In₅AlP₄As₂ in P3m1, -1% biaxial strain in the (0001) plane; GGA-PBEsol; volume 25.0 Å³ per atom
BaAlSiH in P3m1; revPBE; electron effective mass 0.29 electron masses
Ba₂ZnS₃ in Pnma, -1.5% biaxial strain in the (001) plane; PET-OMat-S (machine-learned potential); energy relative to the unstrained cell 3.069 meV/atom; mean in-plane stress, positive in tension -1.221 GPa
AlGa₃P₃N in R3m; GGA-PBEsol; density 4.060 g/cm³; mean distance to the nearest neighbour 2.134 Å; lattice constant a 7.340 Å; lattice constant c 9.023 Å; mean distance from the N site to its 4 nearest neighbours 2.034 Å